[r2SCAN] a-In-Zn-O (cation ratio In:Zn = 1:3), Zn atom (bonded to 4 O; 3.43 Å from the defect) at an O vacancy holding one H (charge -1; as H on metal; the missing O was bonded to 3 In and 1 Zn; nearest metals In at 1.7 Å, Zn at 2.0 Å, Zn at 2.2 Å, Zn at 2.7 Å and Zn at 3.0 Å) (remark: not checked against measurements; a learned potential made the glass; it may ionize in a larger cell; metals trap two of the electrons, and in HSE06 such forms are almost never as stable as charge +1; without the cell's charged background, about 0.2 eV higher per unit of positive charge; with the core hole its sign may differ): Zn 1s BE shift (initial state only) vs. mean Zn BE of the defect-free film = -0.40 eV, Zn 1s binding energy shift without final-state effects, relative to the same atom in the absence of the defect = -0.16 eV
[optB88-vdW//rev-vdW-DF2] surface reaction CFCOH_ads → CFCO_ads + H_ads on single-crystal Rh(211) (remark: not checked against measurements): ΔE_rxn (species adsorbed separately) = -0.28 eV